## Cu2Cd(SeO3)2Cl2 (space group C2/c)
r2SCAN+U results
NN Se–O separation: 1.68 Å
NN Cu–O separation: 1.94 Å
NN Cd–O separation: 2.36 Å
NN Cd–Cl separation: 2.64 Å

## YZrCu4 (space group Pmmm)
DFT-r2SCAN results
shortest Cu–Cu bond length: 2.37 Å
NN Zr–Cu separation: 2.88 Å
NN Y–Cu separation: 2.94 Å

## LaMgNi2Ge2 (space group P-3m1)
DFT-r2SCAN results
NN Ni–Ge separation: 2.45 Å
NN Mg–Ni separation: 2.61 Å
NN La–Ge separation: 3.16 Å

## ordered ZnGa1.5Al0.5 (space group Cmmm)
DFT-r2SCAN results
shortest Zn–Zn bond length: 2.54 Å
shortest Ga–Ga bond length: 2.57 Å
NN Zn–Al separation: 2.59 Å